Crystal & Symmetry & Case & Functional & Result \\
\hline
cubic SnSi$_{3}$C$_{4}$ & No. 215 & - & MACE-MPA-0 (machine-learned potential) & G$_{H}$ 116.1 GPa; aggregate Young's modulus Y (VRH) 285.4 GPa; elastic constant C$_{11}$ 279.6 GPa; elastic constant C$_{12}$ 123.4 GPa; elastic constant C$_{44}$ 151.5 GPa; isotropic Poisson ratio (VRH) 0.229 \\
rhombohedral Hf$_{4}$WSi$_{5}$ & No. 166 & at a pressure of 9 GPa & MACE-MPA-0 (machine-learned potential) & average volume per atom 17.1 Å3/atom \\
GaAl2AsSb2 & Pm & +1.5% shear strain between [010] and [100] & GW (G0W0 from PBEsol) & calculated direct band gap 1.000 eV \\
In3Al3PSb5 & P3m1 & - & PET-MAD-S 1.6 (machine-learned potential) & compression modulus 50 GPa \\